Simulation summary

Task: estimate the r2SCAN+D3(BJ) result for LuSb₅TeO₁₂ in P1.
Answer: enthalpy of mixing ΔH_mix from the R3̄ end members Sb₆TeO₁₂ and Lu₆TeO₁₂ 25.25 meV per atom